{"formula": "CaYAu2", "sg": "Fm-3m", "xc": "PBE", "magnetic moment [μB per atom]": 0.00}
{"formula": "NiNb2O6", "sg": "Pbcn", "xc": "r2SCAN+U", "remark": "the magnetic order is undecided", "magnetic moment [μB per atom]": 0.22}
{"formula": "RbSr2Nb3O10", "sg": "P4/mmm", "xc": "PBE", "magnetic moment [μB per atom]": 0.00}
{"formula": "LiCdGa3Sb4", "sg": "I222", "xc": "r2SCAN+rVV10", "magnetic moment [μB per atom]": 0.00}
{"formula": "AgTaS3", "sg": "Cmcm", "xc": "r2SCANh", "magnetic moment [μB per atom]": 0.00}
{"formula": "Li2ScIn", "sg": "P63/mmc", "xc": "r2SCAN", "magnetic moment [μB per atom]": 0.00}
{"formula": "Sr3MnCrN4", "sg": "C2", "xc": "r2SCAN+rVV10", "magnetic moment [μB per atom]": 0.00}
{"formula": "Sr2Pd3Si", "sg": "R-3m", "xc": "r2SCAN", "magnetic moment [μB per atom]": 0.00}
{"formula": "La3Rh3Sb4", "sg": "I-43d", "xc": "r2SCAN", "magnetic moment [μB per atom]": 0.00}
{"formula": "Li2SnF6", "sg": "P42/mnm", "xc": "PBE", "magnetic moment [μB per atom]": 0.00}
{"formula": "Li2CO3", "sg": "Cmc21", "xc": "HSE06", "magnetic moment [μB per atom]": 0.00}
{"formula": "LaLuO3", "sg": "R-3c", "xc": "HSE06", "magnetic moment [μB per atom]": 0.00}
{"formula": "AuTaS4", "sg": "I4/mcm", "xc": "rev-vdW-DF2", "magnetic moment [μB per atom]": 0.00}
{"formula": "LiAg2F4", "sg": "C2/c", "xc": "r2SCAN", "remark": "the magnetic order is undecided", "magnetic moment [μB per atom]": 0.00}
{"formula": "BaSbO2(OH)3", "sg": "P-1", "xc": "r2SCAN+rVV10", "magnetic moment [μB per atom]": 0.00}
{"formula": "Tl2Cu3InTe4", "sg": "P42/mcm", "xc": "PBEsol", "magnetic moment [μB per atom]": 0.00}
{"formula": "CsTl4Sr2I9", "sg": "Cm", "xc": "r2SCAN+rVV10", "magnetic moment [μB per atom]": 0.00}
{"formula": "CsBaSb", "sg": "P-62m", "xc": "r2SCAN+rVV10", "magnetic moment [μB per atom]": 0.00}
{"formula": "Ba3Fe8As8", "sg": "P4/mmm", "xc": "r2SCAN", "magnetic moment [μB per atom]": 0.00}
{"formula": "Pb2CoTeO6", "sg": "C2/m", "xc": "r2SCAN", "magnetic moment [μB per atom]": 0.00}
{"formula": "Hf2Ir2SnTe", "sg": "I-42d", "xc": "PBE", "magnetic moment [μB per atom]": 0.00}
{"formula": "TlReO4", "sg": "I41/a", "xc": "PBE", "magnetic moment [μB per atom]": 0.00}
{"formula": "Cs2CoMnS4", "sg": "C2/c", "xc": "r2SCAN", "magnetic moment [μB per atom]": 0.00}
{"formula": "GePO2F5", "sg": "C2", "xc": "r2SCAN", "magnetic moment [μB per atom]": 0.00}
{"formula": "Cs2KInP2", "sg": "Ibam", "xc": "HSE06", "magnetic moment [μB per atom]": 0.00}
{"formula": "SrMoO4", "sg": "P-4", "xc": "r2SCAN", "magnetic moment [μB per atom]": 0.00}
{"formula": "CsSnBr3", "sg": "P21/c", "xc": "r2SCAN+rVV10", "magnetic moment [μB per atom]": 0.00}
{"formula": "B3O4Cl", "sg": "P21", "xc": "r2SCAN+rVV10", "magnetic moment [μB per atom]": 0.00}
{"formula": "K2Pt3Pb", "sg": "P63/mmc", "xc": "r2SCAN", "magnetic moment [μB per atom]": 0.00}
{"formula": "Mn2FeSe4", "sg": "Fd-3m", "xc": "r2SCAN", "magnetic moment [μB per atom]": 0.57}
{"formula": "KCuZrTe3", "sg": "Cmcm", "xc": "HSE06", "magnetic moment [μB per atom]": 0.00}
{"formula": "Zn2CoSe3·8H2O", "sg": "Pmn21", "xc": "r2SCAN+rVV10", "remark": "the magnetic order is undecided", "magnetic moment [μB per atom]": 0.00}